When Sb$_\text{Pb}$ in PbNa$_2$I$_4$ (Cmmm, #65) (1 in 4) is calculated with LDA (remark: doubtful), the total magnetic moment per cell is 0.387 μB and the highest spin magnetic moment among all atomic sites is 0.116 μB.

We ran r2SCAN+D3(BJ)-ATM on Zr$_\text{La}$ in LaO$_2$ (Immm, #71) (1 in 10) and found that its total magnetic moment per cell is 1 μB and its highest spin magnetic moment among all atomic sites is 0.336 μB.

When F$_\text{i}^{×}$ in Hg$_3$S$_2$F$_2$ (I2$_1$3, #199) (28-atom cell) is calculated with PBEsol, the total magnetic moment per cell is 1 μB and the highest spin magnetic moment among all atomic sites is 0.317 μB.

When Sb$_\text{Se}$ (site 4 of 4) in Zr$_3$S$_2$Se$_4$ (P3m1, #156) (1 in 16) is calculated with TASK (remark: doubtful: the moment doesn't fit the electron count, so bands are partly filled on this k-mesh), the total magnetic moment per cell is 0.585 μB and the highest spin magnetic moment among all atomic sites is 0.145 μB.

We ran r2SCAN on Cr$_\text{Co}^{×}$ in CrCoMgS$_4$ (Imma, #74) (28-atom cell) and found that its total magnetic moment per cell is 15 μB and its highest spin magnetic moment among all atomic sites is 2.768 μB.

We ran N12 on Ga$_\text{Mg}$ in CaIrO3-type MgGeO$_3$ (1 in 6) (remark: doubtful) and found that its total magnetic moment per cell is 0.332 μB and its highest spin magnetic moment among all atomic sites is 0.125 μB.

When Zr substituting for Ta in Ba4Ta2O9 (P63/m) (1 in 4) is calculated with optB86b-vdW, the total magnetic moment per cell is 1 μB and the highest spin magnetic moment among all atomic sites is 0.383 μB.

When Co substituting for Fe (site 2 of 2) in UFe8Al4 (I4/mmm) (6.25% Co) is calculated with PBEsol (remark: doubtful: differences from other cells or methods may come from unequal k-meshes, smearings or other settings), the total magnetic moment per cell is 20.05 μB.

When Ce$_\text{Ba}$ in TaLaBa$_2$O$_6$ (R$\bar{3}$, #148) (12.5% Ce) is calculated with r2SCAN (remark: doubtful), the total magnetic moment per cell is 1.94 μB.

When P substituting for Se in MgCdSe2 (P-4m2) (1 in 16) is calculated with PBEsol, the total magnetic moment per cell is 0.974 μB and the highest spin magnetic moment among all atomic sites is 0.239 μB.

When Ag$_\text{Ti}$ in tetragonal TiPbO$_3$ (1 in 8) is calculated with SCAN+rVV10 (remark: doubtful: the moment doesn't fit the electron count, so bands are partly filled on this k-mesh), the total magnetic moment per cell is 0.852 μB and the highest spin magnetic moment among all atomic sites is 0.373 μB.

When Ge$_\text{P}$ in VY$_2$PO$_8$ (I$\bar{4}$m2, #119) (1 in 4) is calculated with PBEsol, the total magnetic moment per cell is 0.994 μB and the highest spin magnetic moment among all atomic sites is 0.115 μB.